| formula | symmetry | method | result | observed |
|---|---|---|---|---|
| trigonal ScAlBN3 | P3m1 | r²SCAN | ρ 3.384 g/cc; average nearest-neighbor distance 1.762 angstrom; unit-cell parameter a 3.053 angstrom; c-axis lattice parameter 7.585 angstrom; mean distance between the scandium site and the 4 closest atoms 2.023 angstrom | - |
| monoclinic YScGaN3 | C2/m | r²SCAN | ρ 5.636 g/cc; average nearest-neighbor distance 2.111 angstrom; unit-cell parameter a 10.86 angstrom; lattice constant b 3.313 angstrom; c-axis lattice parameter 8.848 angstrom; β (conventional cell) 114.6 ° | - |
| cubic Ba2TiRuO6 | Fm-3m | PBE | ρ 6.565 g/cc; average nearest-neighbor distance 2.178 angstrom; unit-cell parameter a 8.071 angstrom; mean distance between the barium site and the 12 closest atoms 2.853 angstrom | - |
| trigonal In3AlP4 | P3m1 | PBEsol | ρ 4.279 g/cc; average nearest-neighbor distance 2.471 angstrom; unit-cell parameter a 4.071 angstrom; c-axis lattice parameter 13.39 angstrom; average first-shell bond length around the P site 2.496 angstrom | - |
| rhombohedral LiInHf2O6 | R3 | PBEsol | ρ 7.923 g/cc; average nearest-neighbor distance 2.042 angstrom; unit-cell parameter a 5.376 angstrom; c-axis lattice parameter 14.44 angstrom; mean distance between the hafnium site and the 6 closest atoms 2.083 angstrom | - |
| rhombohedral PbSnGe2 | R3m | PBE | ρ 6.171 g/cc; average nearest-neighbor distance 2.717 angstrom; unit-cell parameter a 4.474 angstrom; c-axis lattice parameter 21.95 angstrom; mean distance between the tin site and the 4 closest atoms 2.716 angstrom | - |
| CrN | P63/mmc | PBEsol | ρ 6.988 g/cc; average nearest-neighbor distance 1.998 angstrom; unit-cell parameter a 2.665 angstrom; c-axis lattice parameter 5.099 angstrom; mean distance between the chromium site and the 6 closest atoms 1.998 angstrom | CrN (cubic, Fm-3m): density = 6.14 g/cm³ (theoretical density) |
| ThCr2Si2-type LaPd2As2 | - | PBE | ρ 8.367 g/cc; average nearest-neighbor distance 2.710 angstrom; unit-cell parameter a 4.347 angstrom; c-axis lattice parameter 10.53 angstrom; mean distance between the lanthanum site and the 16 closest atoms 3.371 angstrom | - |